When CdHgSSe (R3m) is calculated with HSE, the calculated smallest direct gap is 0.784 eV. We ran LDA on Sn3S4Se2 (P3m1) and found that its mean electron effective mass is 0.27 m_e. We ran PBE+rVV10L on HfZr2N3 (P-3m1) and found that its density of states within about 0.2 eV of the Fermi level is 0.305 states/eV per atom. We ran PET-OMat-S+D3(BJ) (machine-learned potential) on PbGeAs2 (R3m) and found that its volume is 30.2 Å³/atom.